Computed values

| formula | symmetry | system | theory | remark | result |
|---|---|---|---|---|---|
| Ru4RhPdAg6Zn3Ge2Si | P4mm | - | r2SCAN, harmonic | - | softest optical mode frequency at the Γ point (r2SCAN, negative for an unstable mode) -18 cm^-1; maximum Γ-point phonon frequency ω_max (r²SCAN, no non-analytic term correction) 379 cm^-1; r2SCAN frequency of the softest cell-doubling mode (imaginary shown as negative) -56 cm^-1; r2SCAN most negative phonon frequency (0 if no imaginary modes) -56 cm^-1; phonon cutoff frequency from r2SCAN 379 cm^-1 |
| LiTl2GaF6 | Fm-3m | element: Li | r2SCAN, harmonic | - | softest optical mode frequency at the Γ point (r2SCAN, negative for an unstable mode) 62 cm^-1; maximum Γ-point phonon frequency ω_max (r²SCAN, no non-analytic term correction) 496 cm^-1; r2SCAN frequency of the softest cell-doubling mode (imaginary shown as negative) 17 cm^-1; phonon cutoff frequency from r2SCAN 496 cm^-1 |
| K3Bi2InS6 | P-3m1 | - | r2SCAN+rVV10, harmonic | - | softest optical mode frequency at the Γ point (r2SCAN, negative for an unstable mode) 28 cm^-1; maximum Γ-point phonon frequency ω_max (r²SCAN, no non-analytic term correction) 286 cm^-1; r2SCAN frequency of the softest cell-doubling mode (imaginary shown as negative) 17 cm^-1; r2SCAN most negative phonon frequency (0 if no imaginary modes) 0 cm^-1; phonon cutoff frequency from r2SCAN 290 cm^-1; ⟨ωph⟩ (r2SCAN) 154 cm^-1 |
| B21O24N5 | R32 | - | r2SCAN, harmonic | relaxed again to a c axis 10% shorter than its try's | softest optical mode frequency at the Γ point (r2SCAN, negative for an unstable mode) 29 cm^-1; maximum Γ-point phonon frequency ω_max (r²SCAN, no non-analytic term correction) 1561 cm^-1; r2SCAN frequency of the softest cell-doubling mode (imaginary shown as negative) 34 cm^-1; r2SCAN most negative phonon frequency (0 if no imaginary modes) 0 cm^-1; phonon cutoff frequency from r2SCAN 1583 cm^-1; ⟨ωph⟩ (r2SCAN) 740 cm^-1 |
| YAuGa6 | P4/mmm | element: Y | r2SCAN, harmonic | - | softest optical mode frequency at the Γ point (r2SCAN, negative for an unstable mode) 17 cm^-1; maximum Γ-point phonon frequency ω_max (r²SCAN, no non-analytic term correction) 266 cm^-1; r2SCAN frequency of the softest cell-doubling mode (imaginary shown as negative) 25 cm^-1; r2SCAN most negative phonon frequency (0 if no imaginary modes) 0 cm^-1; phonon cutoff frequency from r2SCAN 275 cm^-1; ⟨ωph⟩ (r2SCAN) 126 cm^-1 |
| KBa2SrPOTe | Imm2 | element: Ba | r2SCAN+rVV10, harmonic | - | softest optical mode frequency at the Γ point (r2SCAN, negative for an unstable mode) 41 cm^-1; maximum Γ-point phonon frequency ω_max (r²SCAN, no non-analytic term correction) 306 cm^-1; r2SCAN frequency of the softest cell-doubling mode (imaginary shown as negative) 19 cm^-1; r2SCAN most negative phonon frequency (0 if no imaginary modes) 0 cm^-1; phonon cutoff frequency from r2SCAN 432 cm^-1; ⟨ωph⟩ (r2SCAN) 132 cm^-1 |
| fluorite-type CuAl2 | Fm-3m | - | r2SCAN+rVV10, harmonic | - | softest optical mode frequency at the Γ point (r2SCAN, negative for an unstable mode) 272 cm^-1; maximum Γ-point phonon frequency ω_max (r²SCAN, no non-analytic term correction) 295 cm^-1; r2SCAN frequency of the softest cell-doubling mode (imaginary shown as negative) 114 cm^-1; r2SCAN most negative phonon frequency (0 if no imaginary modes) 0 cm^-1; phonon cutoff frequency from r2SCAN 337 cm^-1; ⟨ωph⟩ (r2SCAN) 235 cm^-1 |
| CdTe2 | Pa-3 | element: Te | r2SCAN+rVV10, harmonic | - | softest optical mode frequency at the Γ point (r2SCAN, negative for an unstable mode) 30 cm^-1; maximum Γ-point phonon frequency ω_max (r²SCAN, no non-analytic term correction) 185 cm^-1; r2SCAN frequency of the softest cell-doubling mode (imaginary shown as negative) 29 cm^-1; r2SCAN most negative phonon frequency (0 if no imaginary modes) 0 cm^-1; phonon cutoff frequency from r2SCAN 185 cm^-1; ⟨ωph⟩ (r2SCAN) 92 cm^-1 |
| Rb2WO3(TeO3) | P213 | - | r2SCAN, harmonic | - | softest optical mode frequency at the Γ point (r2SCAN, negative for an unstable mode) 54 cm^-1; maximum Γ-point phonon frequency ω_max (r²SCAN, no non-analytic term correction) 922 cm^-1; r2SCAN frequency of the softest cell-doubling mode (imaginary shown as negative) 42 cm^-1; r2SCAN most negative phonon frequency (0 if no imaginary modes) 0 cm^-1; phonon cutoff frequency from r2SCAN 925 cm^-1; ⟨ωph⟩ (r2SCAN) 302 cm^-1 |
| DyCu2BS4 | P3121 | element: Dy | r2SCAN, harmonic | - | softest optical mode frequency at the Γ point (r2SCAN, negative for an unstable mode) 42 cm^-1; maximum Γ-point phonon frequency ω_max (r²SCAN, no non-analytic term correction) 681 cm^-1; r2SCAN frequency of the softest cell-doubling mode (imaginary shown as negative) 28 cm^-1; r2SCAN most negative phonon frequency (0 if no imaginary modes) 0 cm^-1; phonon cutoff frequency from r2SCAN 688 cm^-1; ⟨ωph⟩ (r2SCAN) 263 cm^-1 |
| ordered BaGe2Te1.5Se3.5 | R32 | - | r2SCAN+rVV10, harmonic | - | softest optical mode frequency at the Γ point (r2SCAN, negative for an unstable mode) 11 cm^-1; maximum Γ-point phonon frequency ω_max (r²SCAN, no non-analytic term correction) 312 cm^-1; r2SCAN frequency of the softest cell-doubling mode (imaginary shown as negative) 21 cm^-1; r2SCAN most negative phonon frequency (0 if no imaginary modes) 0 cm^-1; phonon cutoff frequency from r2SCAN 312 cm^-1; ⟨ωph⟩ (r2SCAN) 129 cm^-1 |
| BaNb2O6 | R3m | - | r2SCAN, harmonic | - | softest optical mode frequency at the Γ point (r2SCAN, negative for an unstable mode) 139 cm^-1; maximum Γ-point phonon frequency ω_max (r²SCAN, no non-analytic term correction) 902 cm^-1; r2SCAN frequency of the softest cell-doubling mode (imaginary shown as negative) 83 cm^-1; r2SCAN most negative phonon frequency (0 if no imaginary modes) 0 cm^-1; phonon cutoff frequency from r2SCAN 902 cm^-1; ⟨ωph⟩ (r2SCAN) 340 cm^-1 |
| TiMoC2 | R-3m | - | r2SCAN, harmonic | - | softest optical mode frequency at the Γ point (r2SCAN, negative for an unstable mode) 137 cm^-1; maximum Γ-point phonon frequency ω_max (r²SCAN, no non-analytic term correction) 727 cm^-1; r2SCAN frequency of the softest cell-doubling mode (imaginary shown as negative) -88 cm^-1; r2SCAN most negative phonon frequency (0 if no imaginary modes) -88 cm^-1; phonon cutoff frequency from r2SCAN 727 cm^-1 |
| KAgSe | Cmcm | element: Ag | r2SCAN+rVV10, harmonic | - | softest optical mode frequency at the Γ point (r2SCAN, negative for an unstable mode) 45 cm^-1; maximum Γ-point phonon frequency ω_max (r²SCAN, no non-analytic term correction) 247 cm^-1; r2SCAN frequency of the softest cell-doubling mode (imaginary shown as negative) 17 cm^-1; r2SCAN most negative phonon frequency (0 if no imaginary modes) 0 cm^-1; phonon cutoff frequency from r2SCAN 258 cm^-1; ⟨ωph⟩ (r2SCAN) 109 cm^-1 |
| Li2SrSiTe4 | I-42m | - | r2SCAN+rVV10, harmonic | - | softest optical mode frequency at the Γ point (r2SCAN, negative for an unstable mode) 53 cm^-1; maximum Γ-point phonon frequency ω_max (r²SCAN, no non-analytic term correction) 358 cm^-1; r2SCAN frequency of the softest cell-doubling mode (imaginary shown as negative) 41 cm^-1; r2SCAN most negative phonon frequency (0 if no imaginary modes) 0 cm^-1; phonon cutoff frequency from r2SCAN 393 cm^-1; ⟨ωph⟩ (r2SCAN) 165 cm^-1 |
| PdAs2Te2 | R-3m | - | r2SCAN+rVV10, harmonic | - | softest optical mode frequency at the Γ point (r2SCAN, negative for an unstable mode) 57 cm^-1; maximum Γ-point phonon frequency ω_max (r²SCAN, no non-analytic term correction) 219 cm^-1; r2SCAN frequency of the softest cell-doubling mode (imaginary shown as negative) 28 cm^-1; r2SCAN most negative phonon frequency (0 if no imaginary modes) 0 cm^-1; phonon cutoff frequency from r2SCAN 224 cm^-1; ⟨ωph⟩ (r2SCAN) 126 cm^-1 |
| CaFeO3 | Pnma | - | r2SCAN, harmonic | - | softest optical mode frequency at the Γ point (r2SCAN, negative for an unstable mode) -233 cm^-1; r2SCAN most negative phonon frequency (0 if no imaginary modes) -233 cm^-1; phonon cutoff frequency from r2SCAN 583 cm^-1 |
| FeNi3B2 | Fmm2 | - | r2SCAN, harmonic | - | softest optical mode frequency at the Γ point (r2SCAN, negative for an unstable mode) 120 cm^-1; maximum Γ-point phonon frequency ω_max (r²SCAN, no non-analytic term correction) 503 cm^-1; r2SCAN frequency of the softest cell-doubling mode (imaginary shown as negative) 113 cm^-1; r2SCAN most negative phonon frequency (0 if no imaginary modes) 0 cm^-1; phonon cutoff frequency from r2SCAN 542 cm^-1; ⟨ωph⟩ (r2SCAN) 292 cm^-1 |
| YTa7O19 | Pm | - | r2SCAN, harmonic | - | softest optical mode frequency at the Γ point (r2SCAN, negative for an unstable mode) -53 cm^-1; maximum Γ-point phonon frequency ω_max (r²SCAN, no non-analytic term correction) 970 cm^-1; r2SCAN frequency of the softest cell-doubling mode (imaginary shown as negative) -64 cm^-1; r2SCAN most negative phonon frequency (0 if no imaginary modes) -64 cm^-1; phonon cutoff frequency from r2SCAN 1007 cm^-1 |
| ZnTcO3 | Pca21 | - | harmonic phonons (r2SCAN, with PBEsol+U's Born charges) | - | softest optical mode frequency at the Γ point (r2SCAN, negative for an unstable mode) 56 cm^-1; maximum Γ-point phonon frequency ω_max (r²SCAN, no non-analytic term correction) 725 cm^-1; r2SCAN frequency of the softest cell-doubling mode (imaginary shown as negative) 31 cm^-1; r2SCAN most negative phonon frequency (0 if no imaginary modes) 0 cm^-1; phonon cutoff frequency from r2SCAN 725 cm^-1; ⟨ωph⟩ (r2SCAN) 349 cm^-1 |
| LaAuGe | P63mc | element: Au | r2SCAN, harmonic | - | softest optical mode frequency at the Γ point (r2SCAN, negative for an unstable mode) 64 cm^-1; maximum Γ-point phonon frequency ω_max (r²SCAN, no non-analytic term correction) 183 cm^-1; r2SCAN frequency of the softest cell-doubling mode (imaginary shown as negative) 40 cm^-1; r2SCAN most negative phonon frequency (0 if no imaginary modes) 0 cm^-1; phonon cutoff frequency from r2SCAN 211 cm^-1; ⟨ωph⟩ (r2SCAN) 108 cm^-1 |
| ScB12 | Fm-3m | - | r2SCAN, harmonic | - | softest optical mode frequency at the Γ point (r2SCAN, negative for an unstable mode) -52 cm^-1; maximum Γ-point phonon frequency ω_max (r²SCAN, no non-analytic term correction) 1109 cm^-1; r2SCAN frequency of the softest cell-doubling mode (imaginary shown as negative) 108 cm^-1; phonon cutoff frequency from r2SCAN 1109 cm^-1 |
| LiYMgWN4 | Pc | - | r2SCAN, harmonic | - | softest optical mode frequency at the Γ point (r2SCAN, negative for an unstable mode) 93 cm^-1; maximum Γ-point phonon frequency ω_max (r²SCAN, no non-analytic term correction) 903 cm^-1; r2SCAN frequency of the softest cell-doubling mode (imaginary shown as negative) 41 cm^-1; r2SCAN most negative phonon frequency (0 if no imaginary modes) 0 cm^-1; phonon cutoff frequency from r2SCAN 922 cm^-1; ⟨ωph⟩ (r2SCAN) 395 cm^-1 |
| Mg2HfIr2Ag | P4/mmm | - | r2SCAN, harmonic | - | softest optical mode frequency at the Γ point (r2SCAN, negative for an unstable mode) 78 cm^-1; maximum Γ-point phonon frequency ω_max (r²SCAN, no non-analytic term correction) 293 cm^-1; r2SCAN frequency of the softest cell-doubling mode (imaginary shown as negative) 34 cm^-1; r2SCAN most negative phonon frequency (0 if no imaginary modes) 0 cm^-1; phonon cutoff frequency from r2SCAN 301 cm^-1; ⟨ωph⟩ (r2SCAN) 161 cm^-1 |